[r2SCAN+rVV10] C20H20AgF6N4Sb (I-4): average volume of silver atoms by Bader partitioning = 23.8 Å3, average volume of antimony atoms by Bader partitioning = 8.2 Å3, average volume of carbon atoms by Bader partitioning = 11.1 Å3, average volume of nitrogen atoms by Bader partitioning = 14.8 Å3, average volume of hydrogen atoms by Bader partitioning = 6.5 Å3, average volume of fluorine atoms by Bader partitioning = 16.6 Å3
[r2SCAN] orthorhombic BaAg₂Al₄ intermetallic (Cmmm, #65): average volume of barium atoms by Bader partitioning = 26.3 Å3, average volume of silver atoms by Bader partitioning = 27.7 Å3, average volume of aluminum atoms by Bader partitioning = 17.1 Å3
[r2SCAN+rVV10] alpha-BiI (C2/m, #12): average volume of bismuth atoms by Bader partitioning = 33.8 Å3, average volume of iodine atoms by Bader partitioning = 46.7 Å3
[r2SCAN] WCo5Ga4 (P4/mmm): average volume of tungsten atoms by Bader partitioning = 14.9 Å3, average volume of cobalt atoms by Bader partitioning = 11.9 Å3, average volume of gallium atoms by Bader partitioning = 11.5 Å3
[r2SCAN+rVV10] monoclinic C₁₂H₁₃Br₂OP (Cc, #9): average volume of carbon atoms by Bader partitioning = 10.9 Å3, average volume of hydrogen atoms by Bader partitioning = 6.4 Å3, average volume of phosphorus atoms by Bader partitioning = 5.4 Å3, average volume of oxygen atoms by Bader partitioning = 19.0 Å3, average volume of bromine atoms by Bader partitioning = 37.1 Å3
[r2SCAN] tetragonal TiIr₄Zn₂Sn intermetallic (P4/mmm, #123): average volume of titanium atoms by Bader partitioning = 8.5 Å3, average volume of iridium atoms by Bader partitioning = 18.8 Å3, average volume of zinc atoms by Bader partitioning = 10.1 Å3, average volume of tin atoms by Bader partitioning = 13.4 Å3
[r2SCAN+rVV10] FrAmBr6 (R-3m): average volume of francium atoms by Bader partitioning = 41.2 Å3, average volume of americium atoms by Bader partitioning = 18.2 Å3, average volume of bromine atoms by Bader partitioning = 39.3 Å3
[r2SCAN] cubic iridium silicide (IrSi₂) (Fm3̄m, #225): average volume of iridium atoms by Bader partitioning = 23.3 Å3, average volume of silicon atoms by Bader partitioning = 11.2 Å3